First-principles data

* rhombohedral NaLiTaNbO₆ (#146): PBE energy of mixing ΔE_mix (reference states: NaLiNb₂O₆ and NaLiTa₂O₆, both in space group R3) -0.038 meV per atom